First-principles data

HISS run on As dangling bond (backed by one As, one Ga and one In) with O in place of the As near the interface of Al2O3 on As-terminated In0.5Ga0.5As(001), depth 0.9 Å in the In₀.₅Ga₀.₅As, upper As-terminated (001) face against Al₂O₃, interface 1 (remark: one site in one model; includes a wider rearrangement of the stack; not checked against measurements) finished: passivation reaction energy (negative if exothermic) exchanging atoms with O2 molecules and grey As (Fermi level at mid-gap of In0.5Ga0.5As) = -1.49 eV